Simulation summary

Within DFT-PBE, tetragonal hafnium tungsten oxide HfWO<sub>5</sub> (I4mm) (remark: doubtful) is found to have a hole effective mass (harmonic mean over directions) of 1.620 m0.
orthorhombic TeF<sub>4</sub> (P2<sub>1</sub>2<sub>1</sub>2<sub>1</sub>) was studied in PBE+D3(BJ), where its hole effective mass (harmonic mean over directions) equals 0.690 m0.
rutile TiO<sub>2</sub> (P4<sub>2</sub>/mnm) (shear strain of +1.8% between the [110] and [001] directions) was studied in vdW-DF, where its hole effective mass (harmonic mean over directions) equals 3.129 m0, its E(ε) − E(0) equals 1.239 meV per atom and its shear stress τ equals 2.025 GPa. Experimentally, unstrained TiO2 (anatase, I41/amd) has a hole mass of 0.8 m_e (298 K).
Within DFT-PBEsol, monoclinic indium aluminum nitride In<sub>5</sub>Al<sub>2</sub>N<sub>7</sub> (C2) ((001) plane strained biaxially by -1.6%) is found to have a hole effective mass (harmonic mean over directions) of 0.214 m0, an E(ε) − E(0) of 5.196 meV per atom and an average in-plane stress (σ<sub>xx</sub> + σ<sub>yy</sub>)/2 (tensile > 0) of -3.689 GPa.
Within vdW-DF, anatase-type SnO<sub>2</sub> is found to have a hole effective mass (harmonic mean over directions) of 4.572 m0.
tetragonal lanthanum scandium aluminum oxide LaScAl<sub>2</sub>O<sub>6</sub> (P4/nbm) was studied in DFT-PBEsol, where its hole effective mass (harmonic mean over directions) equals 2.107 m0.
trigonal indium gallium aluminum phosphide In<sub>2</sub>Ga<sub>3</sub>AlP<sub>6</sub> (P3m1) was studied in DFT-PBEsol, where its hole effective mass (harmonic mean over directions) equals 0.274 m0.
hexagonal potassium copper selenide K<sub>5</sub>CuSe<sub>3</sub> (P-62m) was studied in DFT-PBEsol (remark: doubtful), where its hole effective mass (harmonic mean over directions) equals 6.576 m0.